Calculated properties

formula	symmetry	case	functional	remark	result	measured
KRhSe2	R3m	-	DFT-PBEsol	-	ΔH_f -0.73 eV/atom	-
NbPd₂	Immm	Mn_Pd, 25% Mn-doped	EV93	-	density of electronic states g(E) within roughly 0.4 eV on either side of the Fermi level 0.732 states/eV per atom; spin polarisation near the Fermi level -17.22 %; total magnetic moment per cell 3.268 μB; largest atomic spin magnetic moment 3.390 μB	-
Sc₃As₂S	Immm	-	DFT (LDA)	-	density of electronic states g(E) within roughly 0.2 eV on either side of the Fermi level 0.311 states/eV per atom	-
BaSrF2	R-3m	(11-20) surface, 6.6 Å film	r2SCAN+SOC	-	work function φ 2.09 eV	-
Rh₅Ni₄(001) surface	I4/mmm	thickness t = 3.6 Å	PET-OMat-S (machine-learned potential)	-	surface formation energy 2.21 J/m²	-
Pb5S4Se	I4/m	(110) surface, 13.3 Å film	hybrid DFT (HSE06)	-	calculated smallest valence-to-conduction band gap at the same k-point 1.808 eV	-
Sc4Pt2AgZn	R-3m	-	DFT-PBEsol	-	ΔH_f -0.80 eV/atom	-
Li₂HgSiSe₄	I4̄2m	-	SevenNet-0 (machine-learned potential)	-	volume 24.9 A^3/atom	-
In₄AlP₃Sb₂	I4̄m2	-	BEEF-vdW	doubtful: it includes the strain energy of another functional's geometry	ΔH_f -0.15 eV/atom	-
Rh₄NiIn₅	P4/mmm	Al_In (site 1 of 3), substituted fraction x = 1/20	DFT (r2SCAN)	-	lattice parameter a 3.147 angstrom; unit-cell parameter c 16.20 angstrom; average of the 8 shortest interatomic distances from the doping site 2.678 angstrom; relative change in volume per atom -0.928 %	-
MoPt8	I4/mmm	(100) surface, 8.3 Å film	DFT-PBEsol	-	surface formation energy 2.29 J/m²	-
Cd₃Zn₂SeTe₄(010) surface	Imm2	thickness t = 8.8 Å	DFT (r2SCAN)	-	EA 3.81 eV	-
tetragonal BiOCl	P4/nmm	sheet, 2 layers	DFT (LDA)	-	EA 5.15 eV	-
CaLa₂Ag₂Al₇	R3m	-	PET-OMAD-S (machine-learned potential)	-	polycrystalline shear wave velocity 2.704 km/s; θ_D from the mean sound velocity 328.6 K	-
orthorhombic silicon diselenide	Ibam	Cd_Si, substituted fraction x = 1/12	HSE06+D3(BJ)	-	calculated largest gap near E_F 2.037 eV; calculated ε(lowest unoccupied) − ε(highest occupied) 0.222 eV; total magnetic moment per cell 2 μB; largest atomic spin magnetic moment 0.258 μB	undoped SiSe2 (phase not stated): band gap = 2.4 eV
Tl2HSBr	P21/m	-	N12	-	electron effective mass m* 0.33 m0	-
LaNiAl₄Ge₂	R3̄m	-	MS0	-	density of electronic states g(E) within roughly 0.2 eV on either side of the Fermi level 0.207 states/eV per atom	-
KNa₂BiBr₆	R3	-	LC-ωPBE	-	calculated largest gap near E_F 9.151 eV; calculated ε(lowest unoccupied) − ε(highest occupied) 9.151 eV	-
Ag2SnAsSe4	P1	neutral Se vacancy (next to 3 Ag, 1 As and 2 Sn), 32-atom cell, from the pure elements	DFT-PBEsol	-	defect formation enthalpy ΔH_f 1.10 eV	-
In₂Au₂Sn(101̄0) surface	P3̄m1	thickness t = 11.9 Å	DFT-PBEsol	-	surface formation energy 0.87 J/m²	-
Sc2Se3	P-3m1	-	rev-vdW-DF2	-	orientationally averaged effective hole mass (harmonic average) 0.645 m0; arithmetic mean of the Voigt and Reuss shear moduli 14.61 GPa; Hill Young's modulus E_H 38.36 GPa; elastic stiffness coefficient c11 97.26 GPa; elastic stiffness coefficient c12 24.86 GPa	-
MgIrNiGa	F4̄3m	Ca_Mg, 12.5% Ca-doped	MS0	-	density of electronic states g(E) within roughly 0.4 eV on either side of the Fermi level 0.412 states/eV per atom	-
GeSi₇	P1	-	hybrid DFT (HSE06)	-	calculated largest gap near E_F 1.133 eV; calculated ε(lowest unoccupied) − ε(highest occupied) 1.133 eV	-
tetragonal Ru₂Ge₃	-	Zn_Ge (5-fold site), substituted fraction x = 1/24	DFT-PBEsol	-	calculated largest gap near E_F 0.253 eV; calculated ε(lowest unoccupied) − ε(highest occupied) 0.000 eV	undoped Ru2Ge3 (tetragonal high-temperature phase, P-4c2): band gap = 0.34 eV (high-temperature phase, gap derived from resistivity, resistivity vs temperature)
CaRh₂GeP(100) surface	I4mm	thickness t = 4.0 Å	MS0	-	work function φ 4.09 eV	-
VPt3S8	P-3m1	Bi substituting for Pt (site 1 of 2), 1 in 9	r2SCAN+rVV10	doubtful: it includes the strain energy of another functional's geometry	energy of substitution 1.57 eV	-
Lu₂MnSe₄	I4₁/amd	Zr_Lu, substituted fraction x = 1/8	hybrid DFT (HSE06)	doubtful: the moment doesn't fit the electron count, so bands are partly filled on this k-mesh	calculated largest gap near E_F 1.190 eV; calculated ε(lowest unoccupied) − ε(highest occupied) 0.000 eV; total magnetic moment per cell 19.5 μB; largest atomic spin magnetic moment 4.463 μB	-
Mg4Zn4S7Se	Pm	neutral S vacancy (site 6 of 7), 32-atom cell, from the pure elements	PET-MAD-S 1.6 (machine-learned potential)	-	defect formation enthalpy ΔH_f 4.53 eV	-
Sr₂AgGa₄Ge₃	C222	-	SCAN	-	density of electronic states g(E) within roughly 0.4 eV on either side of the Fermi level 0.297 states/eV per atom	-
Sr₂FeO₃F	I4mm	neutral V_F, 28-atom simulation cell	DFT (r2SCAN)	-	calculated largest gap near E_F 1.111 eV; calculated ε(lowest unoccupied) − ε(highest occupied) 1.111 eV	-
Sc₂Ir₆B(111) surface	Fm3̄m	thickness t = 13.8 Å	DFT (r2SCAN)	-	calculated electronic band gap 0.00 eV	-
In2S2Se	C2/c	(001) surface, 11.9 Å film	hybrid DFT (HSE06)	-	calculated electronic band gap 1.92 eV	-